First-principles data

crystal, space group, case, functional, remark, result
Ba2SrPd, Immm, -, GGA-PBEsol, -, Debye temperature derived from elastic moduli 136.1 K
ScRh6As4, P-6m2, "neutral vacancy on the Rh sublattice (VRh) (4-fold site), 33-atom host supercell", r2SCAN meta-GGA, -, electronic density of states near the Fermi level (within about 0.4 eV) 0.493 states/eV per atom
Zr4As3N, Pm-3m, -, GGA-PBEsol, -, polycrystalline transverse sound velocity 3.212 km/s; Debye temperature derived from elastic moduli 407.0 K
Cd2Zn4S3Se3, Pm, "In atom occupying a Zn lattice site (InZn) (site 1 of 4), site fraction 1/8", GGA-PBEsol, -, substitution energy E_sub 1.4 eV
ScInCr2O8, P-3m1, -, r2SCANh, -, calculated energy gap 2.8 eV
MgGa2GeN4, I-42m, "(100) slab, 6.9 Å slab", r2SCAN meta-GGA, -, E_vac − E_CBM 5.8 eV
CaCu2Zn2, I4/mmm, "neutral vacancy on the Cu sublattice (VCu) (6-fold site), relative to the pure elements, supercell of 30 atoms", GGA-PBEsol, -, ΔE_f 0.5 eV
In2GaN3, P31m, -, GGA-PBEsol, -, 50th-percentile optical transition energy 4.620 eV
Cr3NbTi2N6, P3m1, "neutral vacancy on the N sublattice (VN) (site 3 of 6), relative to the pure elements, supercell of 48 atoms", GGA-PBEsol, -, ΔE_f 2.1 eV
Pd4GaAl3, R3, "neutral Ga vacancy, 32-atom cell, from the pure elements", r2SCAN-L, doubtful: it includes the strain energy of another functional's geometry, ΔE_f 1.9 eV
ordered Zr0.5Ti0.5C, R-3m, "(11-20) slab, 6.4 Å slab", r2SCAN meta-GGA, -, electronic density of states near the Fermi level (within about 0.2 eV) 0.169 states/eV per atom
Ba3SrTa2O9, P-3m1, "H atom occupying an O lattice site (HO) (6-fold site), site fraction 1/27", GGA-PBEsol, -, calculated width of the largest electronic gap close to E_F 3.472 eV; calculated HOMO-LUMO gap 0.000 eV
TaSn4S6Se4, P3m1, "In substituting for Sn (site 2 of 4), 1 in 12", rev-vdW-DF2, doubtful: it includes the strain energy of another functional's geometry, substitution energy E_sub 0.3 eV
FeC6N6H8O2, C2/m, -, LDA+U, -, max. atomic spin moment m_s 3.465 μ_B
tetragonal perovskite SrHfO3, -, "Sc atom occupying a Sr lattice site (ScSr), site fraction 1/6", r2SCAN meta-GGA, doubtful: the cell's symmetry or starting geometry may have kept it from a lower structure, avg. dopant–NN distance (8 neighbors) 2.620 Å
Zn3In2Ge3N8, Cmm2, -, BEEF-vdW, -, electronic density of states near the Fermi level (within about 0.4 eV) 0.084 states/eV per atom